First-principles data

Task: estimate the DD-r2SCANH result for bismuth on the silicon site (Bi_Si) in CuSiO3 (copper(II) metasilicate) [Pmma, #51] (1 in 6) (remark: not the ground state).
Answer: calculated energy gap between occupied and unoccupied states 2.583 eV, total spin magnetic moment of the cell 5 Bohr magnetons and maximum site-projected spin moment 0.813 Bohr magnetons

Q: What does r2SCANh give for germanium on the boron site (Ge_B) in Zn2RbBO3Cl2 [R32, #155] (1 in 4)?
A: The calculated energy gap between occupied and unoccupied states is 2.241 eV, the total spin magnetic moment of the cell is 1 Bohr magnetons and the maximum site-projected spin moment is 0.126 Bohr magnetons.

Q: What does r²SCAN give for palladium on the silicon site (Pd_Si) in SiO2 (silicon(IV) oxide) [P6322, #182] (1 in 12)?
A: The calculated energy gap between occupied and unoccupied states is 0.000 eV.

Q: What does r2SCAN+rVV10 give for Cu substituting for Ni in Ni2SiO4 [Fd-3m] (1 in 8)?
A: The calculated energy gap between occupied and unoccupied states is 0.315 eV.

Task: estimate the HSE result for Ni substituting for S (site 2 of 3) in TiS3 [P21/m] (16.7% Ni).
Answer: calculated energy gap between occupied and unoccupied states 0.154 eV

Task: estimate the GGA-PBEsol result for antimony on the sulfur site (Sb_S) (site 1 of 3) in ordered ZnS0.5Se0.5 [Pm, #6] (1 in 6).
Answer: calculated energy gap between occupied and unoccupied states 0.000 eV

Task: estimate the HSE result for a neutral Ga-on-As antisite (site 2 of 3) in InGa2As3 [P-4m2] (24-atom cell).
Answer: calculated energy gap between occupied and unoccupied states 0.000 eV

Q: What does PBE0 give for a neutral fluorine vacancy defect (Va_F) in VMnInF6 [P312, #149] (27-atom cell)?
A: The calculated energy gap between occupied and unoccupied states is 0.891 eV, the total spin magnetic moment of the cell is 22 Bohr magnetons and the maximum site-projected spin moment is 4.440 Bohr magnetons.

Q: What does GGA-PBEsol give for a neutral phosphorus vacancy defect (Vac_P) in Bi3PS3 [P21/m, #11] (28-atom cell)?
A: The calculated energy gap between occupied and unoccupied states is 0.000 eV.

Task: estimate the HSE result for Ga substituting for Ge (site 2 of 4) in SnGe2Se2Te [P3m1] (1 in 12).
Answer: calculated energy gap between occupied and unoccupied states 0.000 eV

Q: What does SOGGA11-X give for antimony on the tellurium site (Sb_Te) in Ba6S5Te [C2/m, #12] (1 in 4)?
A: The calculated energy gap between occupied and unoccupied states is 2.581 eV and the total spin magnetic moment of the cell is 1 Bohr magnetons.

Task: estimate the HISS result for indium on the bismuth site (In_Bi) (site 2 of 3) in Bi3Te2Se [P-3m1, #164] (1 in 18).
Answer: calculated energy gap between occupied and unoccupied states 0.037 eV